Calculated properties

CoFe (Imma), (010) surface, 5.9 Å film
functional: DFT (PBEsol)
specific surface energy: 2.7 J/m²

Fe2P-type Pt2Ge(10-10), 5.9 Å slab
functional: DFT (r2SCAN)
remark: doubtful: it includes the strain energy of another functional's geometry
specific surface energy: 1.5 J/m²

Hf2Au(001) (I4/mmm, tetragonal), 11.7 Å slab
functional: PET-OMat-S (machine-learned potential)
specific surface energy: 2.3 J/m²

ordered InAs0.75Sb0.25(11-20) (P3m1, trigonal), 11.1 Å slab
functional: PBE+D3(BJ)
remark: doubtful: it includes the strain energy of another functional's geometry
specific surface energy: 0.5 J/m²

TiMo3C2N2(11-20) (P-3m1, trigonal), 4.3 Å slab
functional: MACE-MPA-0 (machine-learned potential)
specific surface energy: 2.3 J/m²

YCo2Ge2 (I4/mmm), (100) surface, 3.9 Å film
functional: PET-OMat-S (machine-learned potential)
specific surface energy: 1.5 J/m²

cubic Rb2Se(110), 11.5 Å slab
functional: r2SCAN+D3(BJ)-ATM
specific surface energy: 0.3 J/m²

Cr2GaC MAX phase(11-20), 5.7 Å slab
functional: PET-MAD-S 1.6 (machine-learned potential)
specific surface energy: 2.6 J/m²

PbCdSSe(11-20) (R3m, rhombohedral), 8.2 Å slab
functional: vdW-DF-cx
remark: doubtful: it includes the strain energy of another functional's geometry
specific surface energy: 0.6 J/m²

FeNi(11-20) (P-6m2, hexagonal), 5.0 Å slab
functional: PET-OMat-S (machine-learned potential)
specific surface energy: 2.3 J/m²

Hf4NbC5 (I4/mmm), (110) surface, 6.9 Å film
functional: rev-vdW-DF2
remark: doubtful: it includes the strain energy of another functional's geometry
specific surface energy: 2.0 J/m²

α-cristobalite SiO2(001) (P41212, tetragonal), 6.9 Å slab
functional: DFT (LDA)
specific surface energy: 2.3 J/m²
observed: SiO2 (amorphous): mean surface energy = 0.259 J/m² (296 K, heat of solution)

NiCu2Al(110) (F-43m, cubic), 8.1 Å slab
functional: DFT (PBEsol)
specific surface energy: 1.8 J/m²

Ni3Sn2 (Pnma), (001) surface, 8.2 Å film
functional: DFT (PBE)
specific surface energy: 1.1 J/m²

In2GaAs2Sb(010) (Imm2, orthorhombic), 19.6 Å slab
functional: DFT (PBE)
specific surface energy: 0.5 J/m²

PbGe (P3m1), (11-20) surface, 5.8 Å film
functional: DFT (PBEsol)
specific surface energy: 0.4 J/m²

Be3Mn(111) (Pm-3m, cubic), 9.3 Å slab
functional: DFT (LDA)
remark: doubtful: it includes the strain energy of another functional's geometry
specific surface energy: 2.8 J/m²

BaTeS2(100) (P-421m, tetragonal), 7.2 Å slab
functional: DFT (PBE)
remark: doubtful: it includes the strain energy of another functional's geometry
specific surface energy: 0.2 J/m²

Si2CGe(11-20) (R3m, rhombohedral), 8.4 Å slab
functional: PET-MAD-S 1.6 (machine-learned potential)
specific surface energy: 0.6 J/m²

Hf3CN2(10-10) (P6322, hexagonal), 9.4 Å slab
functional: DFT (r2SCAN)
remark: doubtful: it includes the strain energy of another functional's geometry
specific surface energy: 3.3 J/m²

ZrS(110) (P4/nmm, tetragonal), 7.7 Å slab
functional: RPBE
remark: doubtful: it includes the strain energy of another functional's geometry
specific surface energy: 0.5 J/m²

ThCr2Si2-type BaRu2As2(101), 4.0 Å slab
functional: DFT (PBEsol)
remark: doubtful: it includes the strain energy of another functional's geometry
specific surface energy: 1.5 J/m²

beta-Pt2Si(10-10), 11.2 Å slab
functional: DFT (LDA)
remark: doubtful: it includes the strain energy of another functional's geometry
specific surface energy: 2.1 J/m²

Hf2Si(101) (I4/mcm, tetragonal), 10.0 Å slab
functional: PET-OMAD-S (machine-learned potential)
specific surface energy: 2.2 J/m²

Mg2CdZnO4 (P3m1), (11-20) surface, 8.2 Å film
functional: DFT (LDA)
specific surface energy: 1.2 J/m²

MoRuNi(001) (C2/m, monoclinic), 6.0 Å slab
functional: MACE-MPA-0 (machine-learned potential)
specific surface energy: 2.9 J/m²

MgTiN2(001) (Pnma, orthorhombic), 3.6 Å slab
functional: PBE+rVV10L
remark: doubtful: it includes the strain energy of another functional's geometry
specific surface energy: 1.5 J/m²

TiGeSi (Fdd2), (010) surface, 6.4 Å film
functional: DFT (LDA)
specific surface energy: 2.1 J/m²

In6Sn (C2/m), (100) surface, 11.2 Å film
functional: DFT (PBE)
remark: doubtful: it includes the strain energy of another functional's geometry
specific surface energy: 0.4 J/m²

NbW2(100) (Fmmm, orthorhombic), 4.8 Å slab
functional: DFT (PBEsol)
remark: doubtful: it includes the strain energy of another functional's geometry
specific surface energy: 3.9 J/m²

rhombohedral Sb(0001) (R-3m, rhombohedral), 14.7 Å slab
functional: DFT (PBEsol)
specific surface energy: 0.3 J/m²

rutile HfO2 (P42/mnm), (110) surface, 10.4 Å film
functional: MACE-MPA-0 (machine-learned potential)
specific surface energy: 1.0 J/m²